Computed values

crystal & symmetry & theory & result \\
\hline
Nd$_2$(C$_3$H$_2$O$_6$)$_3$·6H$_2$O & R32, rhombohedral & r2SCAN+rVV10 & square root of the c-axis mean-square displacement (MSD) of Nd at 298 K 0.088 angstrom; root-mean-square displacement of neodymium perpendicular to the c axis at 298 K 0.091 angstrom; square root of the c-axis mean-square displacement (MSD) of H at 298 K 0.185 angstrom; root-mean-square displacement of hydrogen perpendicular to the c axis at 298 K 0.186 angstrom; square root of the c-axis mean-square displacement (MSD) of C at 298 K 0.107 angstrom; root-mean-square displacement of carbon perpendicular to the c axis at 298 K 0.108 angstrom \\
Sr5As2OSe & Cmc21 & r2SCAN+rVV10 & r.m.s. amplitude of vibration of oxygen parallel to the a axis at 298 K 0.092 angstrom; rms displacement of O along the b axis at 298 K 0.134 angstrom; square root of the c-axis mean-square displacement (MSD) of O at 298 K 0.120 angstrom; r.m.s. amplitude of vibration of selenium parallel to the a axis at 298 K 0.098 angstrom; rms displacement of Se along the b axis at 298 K 0.114 angstrom; square root of the c-axis mean-square displacement (MSD) of Se at 298 K 0.114 angstrom \\
Ca$_2$N$_2$S & C2/c, monoclinic & DFT-r2SCAN & r.m.s. amplitude of vibration of sulfur parallel to the a axis at 298 K 0.089 angstrom; rms displacement of S along the b axis at 298 K 0.088 angstrom; square root of the c-axis mean-square displacement (MSD) of S at 298 K 0.090 angstrom \\
CuO$_{12}$P$_2$Rb$_2$V$_2$ & P2$_1$/c, monoclinic & DFT-r2SCAN & r.m.s. amplitude of vibration of vanadium parallel to the a axis at 298 K 0.097 angstrom; rms displacement of V along the b axis at 298 K 0.090 angstrom; square root of the c-axis mean-square displacement (MSD) of V at 298 K 0.091 angstrom; r.m.s. amplitude of vibration of phosphorus parallel to the a axis at 298 K 0.088 angstrom; rms displacement of P along the b axis at 298 K 0.079 angstrom; square root of the c-axis mean-square displacement (MSD) of P at 298 K 0.085 angstrom \\
Mn2CoSb & Imm2 & DFT-r2SCAN & r.m.s. amplitude of vibration of antimony parallel to the a axis at 298 K 0.074 angstrom; rms displacement of Sb along the b axis at 298 K 0.074 angstrom; square root of the c-axis mean-square displacement (MSD) of Sb at 298 K 0.108 angstrom \\
Na2ZnGeO4 & Pc & DFT-r2SCAN & r.m.s. amplitude of vibration of germanium parallel to the a axis at 298 K 0.081 angstrom; rms displacement of Ge along the b axis at 298 K 0.080 angstrom; square root of the c-axis mean-square displacement (MSD) of Ge at 298 K 0.078 angstrom; r.m.s. amplitude of vibration of oxygen parallel to the a axis at 298 K 0.107 angstrom; rms displacement of O along the b axis at 298 K 0.107 angstrom; square root of the c-axis mean-square displacement (MSD) of O at 298 K 0.099 angstrom \\
Cu2CdSnTe3S & Cm & r2SCAN+rVV10 & r.m.s. amplitude of vibration of copper parallel to the a axis at 298 K 0.138 angstrom; rms displacement of Cu along the b axis at 298 K 0.138 angstrom; square root of the c-axis mean-square displacement (MSD) of Cu at 298 K 0.141 angstrom; r.m.s. amplitude of vibration of cadmium parallel to the a axis at 298 K 0.134 angstrom; rms displacement of Cd along the b axis at 298 K 0.136 angstrom; square root of the c-axis mean-square displacement (MSD) of Cd at 298 K 0.135 angstrom \\
ZnGeAsP & I212121 & DFT-r2SCAN & r.m.s. amplitude of vibration of arsenic parallel to the a axis at 298 K 0.083 angstrom; rms displacement of As along the b axis at 298 K 0.083 angstrom; square root of the c-axis mean-square displacement (MSD) of As at 298 K 0.082 angstrom; r.m.s. amplitude of vibration of phosphorus parallel to the a axis at 298 K 0.083 angstrom; rms displacement of P along the b axis at 298 K 0.082 angstrom; square root of the c-axis mean-square displacement (MSD) of P at 298 K 0.084 angstrom \\
FPtSe$_2$ & P$\bar{1}$, triclinic & r2SCAN+rVV10 & r.m.s. amplitude of vibration of platinum parallel to the a axis at 298 K 0.074 angstrom; rms displacement of Pt along the b axis at 298 K 0.072 angstrom; square root of the c-axis mean-square displacement (MSD) of Pt at 298 K 0.095 angstrom; r.m.s. amplitude of vibration of selenium parallel to the a axis at 298 K 0.084 angstrom; rms displacement of Se along the b axis at 298 K 0.083 angstrom; square root of the c-axis mean-square displacement (MSD) of Se at 298 K 0.102 angstrom \\
As$_4$GeSi$_2$ & I$\bar{4}$2m, tetragonal & DFT-r2SCAN & square root of the c-axis mean-square displacement (MSD) of Ge at 298 K 0.084 angstrom; root-mean-square displacement of germanium perpendicular to the c axis at 298 K 0.095 angstrom; square root of the c-axis mean-square displacement (MSD) of Si at 298 K 0.092 angstrom; root-mean-square displacement of silicon perpendicular to the c axis at 298 K 0.087 angstrom; square root of the c-axis mean-square displacement (MSD) of As at 298 K 0.090 angstrom; root-mean-square displacement of arsenic perpendicular to the c axis at 298 K 0.091 angstrom \\
F$_4$HKOTe & P2$_1$, monoclinic & DFT-r2SCAN & r.m.s. amplitude of vibration of tellurium parallel to the a axis at 298 K 0.131 angstrom; rms displacement of Te along the b axis at 298 K 0.149 angstrom; square root of the c-axis mean-square displacement (MSD) of Te at 298 K 0.138 angstrom; r.m.s. amplitude of vibration of oxygen parallel to the a axis at 298 K 0.138 angstrom; rms displacement of O along the b axis at 298 K 0.199 angstrom; square root of the c-axis mean-square displacement (MSD) of O at 298 K 0.147 angstrom \\
LaGaSe2 & Pm & r2SCAN+rVV10 & r.m.s. amplitude of vibration of lanthanum parallel to the a axis at 298 K 0.074 angstrom; rms displacement of La along the b axis at 298 K 0.076 angstrom; square root of the c-axis mean-square displacement (MSD) of La at 298 K 0.082 angstrom; r.m.s. amplitude of vibration of gallium parallel to the a axis at 298 K 0.128 angstrom; rms displacement of Ga along the b axis at 298 K 0.102 angstrom; square root of the c-axis mean-square displacement (MSD) of Ga at 298 K 0.094 angstrom \\
Cu$_2$Se$_3$SiTeZn & Cm, monoclinic & DFT-r2SCAN & r.m.s. amplitude of vibration of selenium parallel to the a axis at 298 K 0.097 angstrom; rms displacement of Se along the b axis at 298 K 0.096 angstrom; square root of the c-axis mean-square displacement (MSD) of Se at 298 K 0.094 angstrom \\
Al$_5$As$_3$S$_3$ & Pmm2, orthorhombic & DFT-r2SCAN & r.m.s. amplitude of vibration of sulfur parallel to the a axis at 298 K 0.112 angstrom; rms displacement of S along the b axis at 298 K 0.098 angstrom; square root of the c-axis mean-square displacement (MSD) of S at 298 K 0.102 angstrom \\
F$_5$OV$_2$ & P1, triclinic & r2SCAN+U & r.m.s. amplitude of vibration of fluorine parallel to the a axis at 298 K 0.104 angstrom; rms displacement of F along the b axis at 298 K 0.105 angstrom; square root of the c-axis mean-square displacement (MSD) of F at 298 K 0.108 angstrom \\
YCuSnSe3 & P21/m & DFT-r2SCAN & rms displacement of Sn along the b axis at 298 K 0.155 angstrom; square root of the c-axis mean-square displacement (MSD) of Sn at 298 K 0.121 angstrom \\
AlGaSe$_3$TeZn & P1, triclinic & r2SCAN+rVV10 & r.m.s. amplitude of vibration of selenium parallel to the a axis at 298 K 0.102 angstrom; rms displacement of Se along the b axis at 298 K 0.102 angstrom; square root of the c-axis mean-square displacement (MSD) of Se at 298 K 0.097 angstrom \\
Cd$_2$HgS$_3$ & Cmc2$_1$, orthorhombic & r2SCAN+rVV10 & r.m.s. amplitude of vibration of sulfur parallel to the a axis at 298 K 0.128 angstrom; rms displacement of S along the b axis at 298 K 0.129 angstrom; square root of the c-axis mean-square displacement (MSD) of S at 298 K 0.131 angstrom \\
As$_3$Ga$_2$In & Cc, monoclinic & r2SCAN+rVV10 & r.m.s. amplitude of vibration of indium parallel to the a axis at 298 K 0.101 angstrom; rms displacement of In along the b axis at 298 K 0.101 angstrom; square root of the c-axis mean-square displacement (MSD) of In at 298 K 0.103 angstrom; r.m.s. amplitude of vibration of gallium parallel to the a axis at 298 K 0.096 angstrom; rms displacement of Ga along the b axis at 298 K 0.095 angstrom; square root of the c-axis mean-square displacement (MSD) of Ga at 298 K 0.095 angstrom \\
HgCdS2 & Pna21 & r2SCAN+rVV10 & r.m.s. amplitude of vibration of mercury parallel to the a axis at 298 K 0.183 angstrom; rms displacement of Hg along the b axis at 298 K 0.184 angstrom; square root of the c-axis mean-square displacement (MSD) of Hg at 298 K 0.189 angstrom; r.m.s. amplitude of vibration of cadmium parallel to the a axis at 298 K 0.147 angstrom; rms displacement of Cd along the b axis at 298 K 0.146 angstrom; square root of the c-axis mean-square displacement (MSD) of Cd at 298 K 0.151 angstrom \\
hexagonal CeO$_4$P & - & r2SCAN+U & square root of the c-axis mean-square displacement (MSD) of Ce at 298 K 0.067 angstrom; root-mean-square displacement of cerium perpendicular to the c axis at 298 K 0.079 angstrom; square root of the c-axis mean-square displacement (MSD) of P at 298 K 0.062 angstrom; root-mean-square displacement of phosphorus perpendicular to the c axis at 298 K 0.085 angstrom; square root of the c-axis mean-square displacement (MSD) of O at 298 K 0.087 angstrom; root-mean-square displacement of oxygen perpendicular to the c axis at 298 K 0.110 angstrom \\
Cu$_2$HgS$_2$Se$_2$Si & Fmm2, orthorhombic & DFT-r2SCAN & r.m.s. amplitude of vibration of copper parallel to the a axis at 298 K 0.137 angstrom; rms displacement of Cu along the b axis at 298 K 0.125 angstrom; square root of the c-axis mean-square displacement (MSD) of Cu at 298 K 0.140 angstrom; r.m.s. amplitude of vibration of mercury parallel to the a axis at 298 K 0.167 angstrom; rms displacement of Hg along the b axis at 298 K 0.126 angstrom; square root of the c-axis mean-square displacement (MSD) of Hg at 298 K 0.157 angstrom \\
Cu$_3$O$_6$Pt & R3, rhombohedral & DFT-r2SCAN & square root of the c-axis mean-square displacement (MSD) of Cu at 298 K 0.069 angstrom; root-mean-square displacement of copper perpendicular to the c axis at 298 K 0.065 angstrom; square root of the c-axis mean-square displacement (MSD) of Pt at 298 K 0.057 angstrom; root-mean-square displacement of platinum perpendicular to the c axis at 298 K 0.055 angstrom; square root of the c-axis mean-square displacement (MSD) of O at 298 K 0.079 angstrom; root-mean-square displacement of oxygen perpendicular to the c axis at 298 K 0.074 angstrom \\
O$_{10}$P$_2$SrV$_2$ & Fdd2, orthorhombic & r2SCAN+U & r.m.s. amplitude of vibration of phosphorus parallel to the a axis at 298 K 0.064 angstrom; rms displacement of P along the b axis at 298 K 0.058 angstrom; square root of the c-axis mean-square displacement (MSD) of P at 298 K 0.061 angstrom; r.m.s. amplitude of vibration of oxygen parallel to the a axis at 298 K 0.083 angstrom; rms displacement of O along the b axis at 298 K 0.081 angstrom; square root of the c-axis mean-square displacement (MSD) of O at 298 K 0.084 angstrom \\
F$_3$NbO & Cmcm, orthorhombic & r2SCAN+rVV10 & r.m.s. amplitude of vibration of fluorine parallel to the a axis at 298 K 0.123 angstrom; rms displacement of F along the b axis at 298 K 0.122 angstrom; square root of the c-axis mean-square displacement (MSD) of F at 298 K 0.131 angstrom \\
Ag$_2$SSnTe$_3$Zn & Cm, monoclinic & r2SCAN+rVV10 & r.m.s. amplitude of vibration of sulfur parallel to the a axis at 298 K 0.118 angstrom; rms displacement of S along the b axis at 298 K 0.145 angstrom; square root of the c-axis mean-square displacement (MSD) of S at 298 K 0.122 angstrom \\
LuO$_9$P$_3$ & Cc, monoclinic & DFT-r2SCAN & r.m.s. amplitude of vibration of lutetium parallel to the a axis at 298 K 0.078 angstrom; rms displacement of Lu along the b axis at 298 K 0.085 angstrom; square root of the c-axis mean-square displacement (MSD) of Lu at 298 K 0.082 angstrom; r.m.s. amplitude of vibration of phosphorus parallel to the a axis at 298 K 0.085 angstrom; rms displacement of P along the b axis at 298 K 0.086 angstrom; square root of the c-axis mean-square displacement (MSD) of P at 298 K 0.086 angstrom \\
FFeNbO$_3$ & P2$_1$/m, monoclinic & r2SCAN+U & r.m.s. amplitude of vibration of iron parallel to the a axis at 298 K 0.097 angstrom; rms displacement of Fe along the b axis at 298 K 0.104 angstrom; square root of the c-axis mean-square displacement (MSD) of Fe at 298 K 0.068 angstrom; r.m.s. amplitude of vibration of niobium parallel to the a axis at 298 K 0.067 angstrom; rms displacement of Nb along the b axis at 298 K 0.056 angstrom; square root of the c-axis mean-square displacement (MSD) of Nb at 298 K 0.064 angstrom \\
MnO$_3$Zn$_2$ & Cc, monoclinic & r2SCAN+U & r.m.s. amplitude of vibration of oxygen parallel to the a axis at 298 K 0.091 angstrom; rms displacement of O along the b axis at 298 K 0.090 angstrom; square root of the c-axis mean-square displacement (MSD) of O at 298 K 0.092 angstrom \\
AsO$_6$SrTa & P312, trigonal & DFT-r2SCAN & square root of the c-axis mean-square displacement (MSD) of Sr at 298 K 0.075 angstrom; root-mean-square displacement of strontium perpendicular to the c axis at 298 K 0.098 angstrom; square root of the c-axis mean-square displacement (MSD) of Ta at 298 K 0.100 angstrom; root-mean-square displacement of tantalum perpendicular to the c axis at 298 K 0.061 angstrom; square root of the c-axis mean-square displacement (MSD) of As at 298 K 0.080 angstrom; root-mean-square displacement of arsenic perpendicular to the c axis at 298 K 0.062 angstrom \\
O$_8$PVY$_2$ & I$\bar{4}$m2, tetragonal & DFT-r2SCAN & square root of the c-axis mean-square displacement (MSD) of Y at 298 K 0.059 angstrom; root-mean-square displacement of yttrium perpendicular to the c axis at 298 K 0.070 angstrom; square root of the c-axis mean-square displacement (MSD) of V at 298 K 0.052 angstrom; root-mean-square displacement of vanadium perpendicular to the c axis at 298 K 0.068 angstrom; square root of the c-axis mean-square displacement (MSD) of P at 298 K 0.055 angstrom; root-mean-square displacement of phosphorus perpendicular to the c axis at 298 K 0.068 angstrom \\
Cl$_6$K$_2$Te & P2$_1$/c, monoclinic & r2SCAN+rVV10 & r.m.s. amplitude of vibration of tellurium parallel to the a axis at 298 K 0.147 angstrom \\